Ru9Zn6GeSb8 (space group Fm-3m)
functional: r2SCAN+rVV10
ρ_calc: 9.32 g/cm3
ΔE vs. competing phases: -11 meV/atom
cohesive energy: 4.28 eV/atom
D(EF): 0.26 per eV per atom

Cd4Mg12Se15 (space group I-43m, no. 217)
functional: r2SCAN meta-GGA
ρ_calc: 3.94 g/cm3
ΔE vs. competing phases: 46 meV/atom
cohesive energy: 3.27 eV/atom

Ca4NiHf3O12 (space group P-1)
functional: r2SCAN meta-GGA
ρ_calc: 6.53 g/cm3
ΔE vs. competing phases: 48 meV/atom
cohesive energy: 6.48 eV/atom

SnSc23Se24S24 (space group P1, no. 1)
functional: r2SCAN meta-GGA
ρ_calc: 4.07 g/cm3
ΔE vs. competing phases: 81 meV/atom
cohesive energy: 4.80 eV/atom

YBCO6.5 (space group Pmmm, no. 47)
functional: r2SCAN meta-GGA
ρ_calc: 6.28 g/cm3
ΔE vs. competing phases: 4 meV/atom
cohesive energy: 5.16 eV/atom
D(EF): 0.26 per eV per atom

Ga2CaBa2N4 (space group Pnna, no. 52)
functional: r2SCAN+rVV10
ρ_calc: 5.64 g/cm3
ΔE vs. competing phases: 61 meV/atom
cohesive energy: 4.34 eV/atom

InBiS3 (space group Pnma, no. 62)
functional: r2SCAN+rVV10
ρ_calc: 6.16 g/cm3
ΔE vs. competing phases: 31 meV/atom
cohesive energy: 3.48 eV/atom

ThCN (space group C2/m, no. 12)
functional: r2SCAN meta-GGA
ρ_calc: 8.38 g/cm3
ΔE vs. competing phases: 31 meV/atom
cohesive energy: 7.26 eV/atom

MgK6I8 (space group Fm-3m, no. 225)
functional: r2SCAN+rVV10
ρ_calc: 3.19 g/cm3
ΔE vs. competing phases: 23 meV/atom
cohesive energy: 2.84 eV/atom

Nb14InLi13O28 (space group P3, no. 143)
functional: r2SCAN meta-GGA
ρ_calc: 5.92 g/cm3
ΔE vs. competing phases: 133 meV/atom
cohesive energy: 5.88 eV/atom

Sn4NiLiNa3O12 (space group P2/m, no. 10)
functional: r2SCAN meta-GGA
ρ_calc: 4.90 g/cm3
ΔE vs. competing phases: 124 meV/atom
cohesive energy: 4.37 eV/atom

IrPdO4 (space group P2/m, no. 10)
functional: r2SCAN meta-GGA
ρ_calc: 9.40 g/cm3
ΔE vs. competing phases: -20 meV/atom
cohesive energy: 4.48 eV/atom
D(EF): 0.18 per eV per atom

Rb2CaO2 (space group Pbcn)
functional: r2SCAN meta-GGA
ρ_calc: 3.64 g/cm3
ΔE vs. competing phases: 55 meV/atom
cohesive energy: 3.72 eV/atom

RhPt6Ge (space group Amm2)
functional: r2SCAN meta-GGA
ρ_calc: 17.87 g/cm3
ΔE vs. competing phases: 27 meV/atom
cohesive energy: 5.59 eV/atom
D(EF): 0.89 per eV per atom

Au2Y (space group I4/mmm, no. 139)
functional: r2SCAN+rVV10
ρ_calc: 13.02 g/cm3
ΔE vs. competing phases: -66 meV/atom
cohesive energy: 4.90 eV/atom
D(EF): 0.34 per eV per atom

Pt3W (space group C2/m, no. 12)
functional: r2SCAN meta-GGA
ρ_calc: 20.99 g/cm3
ΔE vs. competing phases: 18 meV/atom
cohesive energy: 6.54 eV/atom
D(EF): 0.62 per eV per atom

AuGd15Ca8O32 (space group Cm, no. 8)
functional: r2SCAN meta-GGA
ρ_calc: 6.09 g/cm3
ΔE vs. competing phases: 133 meV/atom
cohesive energy: 6.36 eV/atom

Ni2La2Se (space group R-3m, no. 166)
functional: r2SCAN meta-GGA
ρ_calc: 6.78 g/cm3
ΔE vs. competing phases: 12 meV/atom
cohesive energy: 4.99 eV/atom
D(EF): 0.84 per eV per atom

Cm2MoO6 (space group P212121, no. 19)
functional: r2SCAN+U
ρ_calc: 9.26 g/cm3
ΔE vs. competing phases: 54 meV/atom

Hf3TiPo2 (space group P4mm)
functional: r2SCAN+D4
ρ_calc: 10.82 g/cm3
ΔE vs. competing phases: 17 meV/atom
D(EF): 0.52 per eV per atom

MoSnTiO7 (space group P21/m, no. 11)
functional: r2SCAN+rVV10
ρ_calc: 5.02 g/cm3
ΔE vs. competing phases: 77 meV/atom
cohesive energy: 5.79 eV/atom

Hf2Ta2Cu2Ge2Si4SeS (space group P4mm)
functional: r2SCAN meta-GGA
ρ_calc: 9.14 g/cm3
ΔE vs. competing phases: 51 meV/atom
cohesive energy: 5.53 eV/atom
D(EF): 0.16 per eV per atom

Mg3Ba4AsO (space group I4/mcm, no. 140)
functional: r2SCAN+rVV10
ρ_calc: 3.87 g/cm3
ΔE vs. competing phases: 154 meV/atom
cohesive energy: 3.19 eV/atom
D(EF): 0.49 per eV per atom

Ta4Cu2O11 (space group C2/c, no. 15)
functional: r2SCAN meta-GGA
ρ_calc: 8.16 g/cm3
ΔE vs. competing phases: 33 meV/atom
cohesive energy: 6.77 eV/atom